the adsorption system Si(CH₃)₂(N(CH₃)₂) on molybdenum (110) was studied in RPBE//rev-vdW-DF2 (remark: the same calculation in rev-vdW-DF2 missed its lab check), where its formation energy with CH₄(g), NH₃(g), SiH₄(g) and H₂(g) as reference species equals 2.19 eV. Within DFT-r2SCAN, the N self-interstitial in c-BN (charge -1, D2d symmetry, local vibrational mode: the 2nd highest of 2, degenerate) is found to have a harmonic ¹⁴N → ¹⁵N isotope shift for the defect N atom of -26.3 cm-1. An O atom (bonded to 3 In and 1 Zn; 2.73 Å from the defect) at an O vacancy holding two H (charge +2; as one H on metal and a hydroxyl; the missing O was bonded to 3 In; nearest metals In at 2.0 Å, In at 2.1 Å, In at 2.3 Å, Zn at 3.1 Å and In at 3.2 Å) in amorphous InGaZnO₄ was studied in LAK on r2SCAN geometries (remark: such values missed their lab check; a learned potential made the glass), where its ¹⁷O quadrupole coupling C_Q (eQV_zz/h) equals -1.97 MHz. Within DFT-HSE06, Pd on Ga's site in beta-Ga2O3 (C2/m) (in its lowest form at each charge) (remark: not checked against measurements) is found to have a ΔV_rel (q = -1, EF = EV) of 9.0 Å3 and an Ω_rel for q = -1 with EF at the conduction-band minimum of 1.6 Å3. The reaction Si-H + CH3OH → Si-OCH3 + H2 of one molecule with one Si-H bond in hydrogenated amorphous silicon nitride (SiN:H) with 20% H (modelled as Si44N62H26) (at one 1.48 Å bond picked as typical, with the attacked Si bonded to 1 H and 3 N, and the leaving H to 1 Si) was studied in rev-vdW-DF2 on r2SCAN+rVV10 geometries (remark: the same calculation in r2SCAN+rVV10 missed its lab check on reaction energies; the glass is a bond-switching model), where its net reaction energy (zero at infinitely separated molecule and glass, byproduct evolved as free gas, exothermic negative) equals -0.45 eV. Within transition-state theory on ωB97M-V//r2SCAN+rVV10, the reaction SiHCl(g) → SiHCl* (addition to dangling bonds; the Si atom bridges the two sites) at two neighbouring atoms of a step's edge (bare C and bare C) on H-covered 4H-SiC(0001) with bilayer steps, apart from the reacting sites (2.62 nm² cell) (remark: r2SCAN+rVV10 missed its lab check on barriers; a spin crossing wasn't calculated) is found to have a log10 k (s⁻¹) for barrier crossing from the adsorbed state, 1100 °C of 12.3, a log10 k (s⁻¹) for barrier crossing from the adsorbed state, 1350 °C of 12.3 and a log10 k (s⁻¹) for barrier crossing from the adsorbed state, 1600 °C of 12.4. Within DFT-r2SCAN, Ag substituting for Al at the Σ3 (112)[11̄0] symmetric tilt grain boundary in CsCl-type NiAl (1.24 solute atoms per nm²) (remark: not checked against measurements) is found to have a segregation energy from the same sort of site in bulk NiAl (negative if bound) at the most stable site of -0.40 eV. Within r2SCAN+rVV10, one triplet O2 molecule in amorphous SiBCN network in which 8% of the atoms are hydrogen (simulation cell Si₂₈B₂₄N₅₄C₈H₁₀) (at one cell's bottleneck, in a ring of 2 Si, 5 B, 2 C and 5 N atoms, centred 1.31 Å from the nearest atom of the undisturbed glass, closest contact O to H 1.96 Å) (remark: not checked against measurements; the glass is a bond-switching model; the search can miss sites where the gas takes an electron or reacts; for the intact gas, which may also react with the glass) is found to have a gas permeation barrier, taken as the maximum insertion energy along the easiest path through the glass with respect to the free gas of 1.35 eV, an activation energy for diffusion, from the most stable site to the top of the easiest path through the glass of 1.70 eV and a zero-point energy (ZPE) correction to the energy barrier for permeation of 0.05 eV. Within RPBE on rescaled rev-vdW-DF2 geometries, subsurface interstitial F under the Si-terminated tetragonal MoSi2(112) surface (the most weakly bound atom of an adsorbed layer of 4.8 F atoms/nm² (4 per cell), with the others left on the surface, most stable site 2.15 to 4.3 Å deep) (remark: the same calculation in rev-vdW-DF2 missed its lab check on pure metals; metastable, as a structure with a displaced host atom lies lower) is found to have an energy with respect to surface-adsorbed F of 5.88 eV. Within r2SCAN+rVV10, a free-standing HfO₂ slab (parent phase: polar orthorhombic Pca21, orientation: (100), cation layers: 6) (polar axis c, with 2 HCl taken up on each face per 25 Å² cell) (remark: the same calculation in HSE06 missed its lab check; sensitive to the arrangement of H; the k-mesh can miss a band edge) is found to have an IP (bulk VBM, average of both sides) of 8.81 eV. Bis(ethylcyclopentadienyl)ruthenium adsorbed on a full inhibitor layer of ethanol (bound by EtOH + OH* → C2H5O* + H2O; 4.1 per nm²), less one molecule per cell, on OH-terminated amorphous TiO₂ (4.1 OH nm⁻²) (1.46 nm² cell) was studied in r2SCAN+rVV10 (remark: not checked against measurements; one patch of a glass that a learned potential made), where its adsorption energy of the intact molecule, negative when bound equals -0.79 eV. Within RPBE-D3//r2SCAN+rVV10, HF adsorbed on H-terminated Ge(111), with one H on each top Ge atom (coverage 0.80 per nm², intact) (remark: not checked against measurements) is found to have an E_ads (negative for stable adsorption) of -0.12 eV. Within harmonic transition-state theory on r2SCAN+rVV10//rev-vdW-DF2, AlClF(a) → AlCl(a) + F(a) on RhAl(110)-Al/Rh (remark: the same calculation in rev-vdW-DF2 missed its lab check on barriers) is found to have a lg(k_fwd/s⁻¹) at 200 °C of 2.9, a lg(k_fwd/s⁻¹) at 300 °C of 4.7, a lg(k_fwd/s⁻¹) at 400 °C of 5.9 and a log10 of the site-normalized backward rate constant in s⁻¹ at unit coverages, 300 °C of 9.8. Within r2SCAN on r2SCAN+rVV10 geometries, a surface W atom (bonded to H and 10 W, and to C of the adsorbate; level with the adsorbate-free surface's top heavy atom; one of 3 alike) beside reacted Ti(NMe2)4 (split into C8H23N4Ti (on W) and H (on W)) on clean (110) surface of tungsten (coverage 0.88 per nm²) (remark: other products may be lower) is found to have a ground-state QTAIM charge of W of 0.08 e, a Bader atomic charge q(W) in the core-hole final state, hole charge counted of -0.51 e and an initial-state W 4f7/2 CLS range over like atoms (max − min) of 0.28 eV. Y-for-Hf substitution at the (110)-plane 180° ferroelectric domain wall in o-phase (Pca2_1) Hf₀.₅Zr₀.₅O₂ (with the tetragonal pattern reversed and the polar layers in register, cations ordered in planes that alternate along c, charge -1, defect at (0, 0, 0) of the non-polar parent's cell, one defect per 74 Å² of wall) was studied in r2SCAN on r2SCAN+rVV10 geometries (remark: not checked against measurements; uncorrected for its images' field, which can attract the wall), where its energy of attraction between the defect and the domain wall (negative if they repel) equals 0.044 eV and its abs(ΔE) between the two domains equals 0.001 eV. the reaction CH2C(CH2)NH2* → CH2C(CH)NH2* + H* on Mo/N-terminated β-Mo2N(001) was studied in rev-vdW-DF2 (remark: this method missed its lab check; the program warned about an electronic state), where its forward barrier Ea,fwd, referenced to the adsorbed reactant equals 0.51 eV.